Simulation summary

crystal; method; remark; result
non-crystalline SnO₂-ZnO-HfO₂ (molar ratio 61:20:19); r²SCAN+rVV10; "a learned potential made the glass; this method failed its lab check; its conductivities tend to be low"; "harmonic (Allen-Feldman) thermal conductivity at 100 K 0.430 W/(m·K); harmonic (Allen-Feldman) thermal conductivity at 150 K 0.581 W/(m·K); harmonic (Allen-Feldman) thermal conductivity at 200 K 0.689 W/(m·K); harmonic (Allen-Feldman) thermal conductivity at 250 K 0.766 W/(m·K); harmonic (Allen-Feldman) thermal conductivity at 400 K 0.889 W/(m·K); harmonic (Allen-Feldman) thermal conductivity at 500 K 0.926 W/(m·K)"
non-crystalline TiO₂-ZrO₂-Ta₂O₅ (molar ratio 44.2:39.5:16.3); r²SCAN+rVV10; "a learned potential made the glass; this method failed its lab check; its conductivities tend to be low"; "harmonic (Allen-Feldman) thermal conductivity at 100 K 0.418 W/(m·K); harmonic (Allen-Feldman) thermal conductivity at 150 K 0.595 W/(m·K); harmonic (Allen-Feldman) thermal conductivity at 200 K 0.726 W/(m·K); harmonic (Allen-Feldman) thermal conductivity at 250 K 0.823 W/(m·K); harmonic (Allen-Feldman) thermal conductivity at 400 K 0.983 W/(m·K); harmonic (Allen-Feldman) thermal conductivity at 500 K 1.03 W/(m·K)"
non-crystalline SnO₂-HfO₂-In₂O₃ (molar ratio 71.7:19.6:8.7); r²SCAN+rVV10; "a learned potential made the glass; this method failed its lab check; its conductivities tend to be low"; "harmonic (Allen-Feldman) thermal conductivity at 100 K 0.423 W/(m·K); harmonic (Allen-Feldman) thermal conductivity at 150 K 0.575 W/(m·K); harmonic (Allen-Feldman) thermal conductivity at 200 K 0.685 W/(m·K); harmonic (Allen-Feldman) thermal conductivity at 250 K 0.763 W/(m·K); harmonic (Allen-Feldman) thermal conductivity at 400 K 0.887 W/(m·K); harmonic (Allen-Feldman) thermal conductivity at 500 K 0.924 W/(m·K)"
non-crystalline Al₂O₃-SiO₂ (molar ratio 86.9:13.1); r²SCAN+rVV10; "a learned potential made the glass; this method failed its lab check; its conductivities tend to be low"; harmonic (Allen-Feldman) thermal conductivity at 600 K 1.93 W/(m·K)
amorphous Al89Nb11 oxide; r²SCAN+rVV10; "a learned potential made the glass; this method failed its lab check; its conductivities tend to be low"; "harmonic (Allen-Feldman) thermal conductivity at 100 K 0.516 W/(m·K); harmonic (Allen-Feldman) thermal conductivity at 150 K 0.823 W/(m·K); harmonic (Allen-Feldman) thermal conductivity at 200 K 1.06 W/(m·K); harmonic (Allen-Feldman) thermal conductivity at 250 K 1.24 W/(m·K); harmonic (Allen-Feldman) thermal conductivity at 400 K 1.54 W/(m·K); harmonic (Allen-Feldman) thermal conductivity at 500 K 1.64 W/(m·K)"
non-crystalline Se₇₀Te₂₅Ag₅; r²SCAN+rVV10; "a learned potential made the glass; this method failed its lab check; its conductivities tend to be low"; harmonic (Allen-Feldman) thermal conductivity at 600 K 0.141 W/(m·K)
non-crystalline In₂O₃/Ga₂O₃-doped ZnO (12 mol% In₂O₃ and 7.8 mol% Ga₂O₃); r²SCAN+rVV10; "a learned potential made the glass; this method failed its lab check; its conductivities tend to be low"; "harmonic (Allen-Feldman) thermal conductivity at 100 K 0.468 W/(m·K); harmonic (Allen-Feldman) thermal conductivity at 150 K 0.594 W/(m·K); harmonic (Allen-Feldman) thermal conductivity at 200 K 0.676 W/(m·K); harmonic (Allen-Feldman) thermal conductivity at 250 K 0.732 W/(m·K); harmonic (Allen-Feldman) thermal conductivity at 400 K 0.815 W/(m·K); harmonic (Allen-Feldman) thermal conductivity at 500 K 0.839 W/(m·K)"
amorphous Sn72In28 oxide; r²SCAN+rVV10; "a learned potential made the glass; this method failed its lab check; its conductivities tend to be low"; "harmonic (Allen-Feldman) thermal conductivity at 100 K 0.438 W/(m·K); harmonic (Allen-Feldman) thermal conductivity at 150 K 0.585 W/(m·K); harmonic (Allen-Feldman) thermal conductivity at 200 K 0.689 W/(m·K); harmonic (Allen-Feldman) thermal conductivity at 250 K 0.762 W/(m·K); harmonic (Allen-Feldman) thermal conductivity at 400 K 0.876 W/(m·K); harmonic (Allen-Feldman) thermal conductivity at 500 K 0.911 W/(m·K)"
non-crystalline ZrO₂-Ta₂O₅-Al₂O₃-Lu₂O₃ (molar ratio 71:13.5:11:4.5); r²SCAN+rVV10; "a learned potential made the glass; this method failed its lab check; its conductivities tend to be low"; "harmonic (Allen-Feldman) thermal conductivity at 100 K 0.429 W/(m·K); harmonic (Allen-Feldman) thermal conductivity at 150 K 0.612 W/(m·K); harmonic (Allen-Feldman) thermal conductivity at 200 K 0.747 W/(m·K); harmonic (Allen-Feldman) thermal conductivity at 250 K 0.845 W/(m·K); harmonic (Allen-Feldman) thermal conductivity at 400 K 1.01 W/(m·K); harmonic (Allen-Feldman) thermal conductivity at 500 K 1.06 W/(m·K)"
non-crystalline Al₂O₃-HfO₂ (molar ratio 42.9:57.1); r²SCAN+rVV10; "a learned potential made the glass; this method failed its lab check; its conductivities tend to be low"; "harmonic (Allen-Feldman) thermal conductivity at 100 K 0.382 W/(m·K); harmonic (Allen-Feldman) thermal conductivity at 150 K 0.586 W/(m·K); harmonic (Allen-Feldman) thermal conductivity at 200 K 0.751 W/(m·K); harmonic (Allen-Feldman) thermal conductivity at 250 K 0.877 W/(m·K); harmonic (Allen-Feldman) thermal conductivity at 400 K 1.09 W/(m·K); harmonic (Allen-Feldman) thermal conductivity at 500 K 1.16 W/(m·K)"
amorphous Sn13Se87; r²SCAN+rVV10; "a learned potential made the glass; this method failed its lab check; its conductivities tend to be low"; "harmonic (Allen-Feldman) thermal conductivity at 100 K 0.119 W/(m·K); harmonic (Allen-Feldman) thermal conductivity at 150 K 0.125 W/(m·K); harmonic (Allen-Feldman) thermal conductivity at 200 K 0.127 W/(m·K); harmonic (Allen-Feldman) thermal conductivity at 250 K 0.128 W/(m·K); harmonic (Allen-Feldman) thermal conductivity at 400 K 0.130 W/(m·K); harmonic (Allen-Feldman) thermal conductivity at 500 K 0.130 W/(m·K)"
non-crystalline S₅₁Ge₂₃As₂₀In₆; r²SCAN+rVV10; "a learned potential made the glass; this method failed its lab check; its conductivities tend to be low"; harmonic (Allen-Feldman) thermal conductivity at 600 K 0.207 W/(m·K)
non-crystalline Se₅₀Te₃₂Ge₁₈; r²SCAN+rVV10; "a learned potential made the glass; this method failed its lab check; its conductivities tend to be low"; harmonic (Allen-Feldman) thermal conductivity at 600 K 0.126 W/(m·K)
non-crystalline In₂O₃-SiO₂-GeO₂ (molar ratio 49.3:32.8:17.9); r²SCAN+rVV10; "a learned potential made the glass; this method failed its lab check; its conductivities tend to be low"; "harmonic (Allen-Feldman) thermal conductivity at 100 K 0.384 W/(m·K); harmonic (Allen-Feldman) thermal conductivity at 150 K 0.491 W/(m·K); harmonic (Allen-Feldman) thermal conductivity at 200 K 0.561 W/(m·K); harmonic (Allen-Feldman) thermal conductivity at 250 K 0.609 W/(m·K); harmonic (Allen-Feldman) thermal conductivity at 400 K 0.682 W/(m·K); harmonic (Allen-Feldman) thermal conductivity at 500 K 0.705 W/(m·K)"
amorphous Si66Zr22Ba12 oxynitride with 66% N; r²SCAN+rVV10; "a learned potential made the glass; this method failed its lab check; its conductivities tend to be low"; "harmonic (Allen-Feldman) thermal conductivity at 100 K 0.345 W/(m·K); harmonic (Allen-Feldman) thermal conductivity at 150 K 0.501 W/(m·K); harmonic (Allen-Feldman) thermal conductivity at 200 K 0.618 W/(m·K); harmonic (Allen-Feldman) thermal conductivity at 250 K 0.706 W/(m·K); harmonic (Allen-Feldman) thermal conductivity at 400 K 0.864 W/(m·K); harmonic (Allen-Feldman) thermal conductivity at 500 K 0.919 W/(m·K)"
non-crystalline In₂O₃-Ga₂O₃-ZnO-Al₂O₃ (molar ratio 45.9:32.1:16.5:5.5); r²SCAN+rVV10; "a learned potential made the glass; this method failed its lab check; its conductivities tend to be low"; "harmonic (Allen-Feldman) thermal conductivity at 100 K 0.436 W/(m·K); harmonic (Allen-Feldman) thermal conductivity at 150 K 0.563 W/(m·K); harmonic (Allen-Feldman) thermal conductivity at 200 K 0.647 W/(m·K); harmonic (Allen-Feldman) thermal conductivity at 250 K 0.705 W/(m·K); harmonic (Allen-Feldman) thermal conductivity at 400 K 0.795 W/(m·K); harmonic (Allen-Feldman) thermal conductivity at 500 K 0.821 W/(m·K)"